First-principles data

At the r2SCAN level, ScFe2Ge2 (space group I4/mmm, No. 139) shows a formation energy of -0.39 eV atom⁻¹.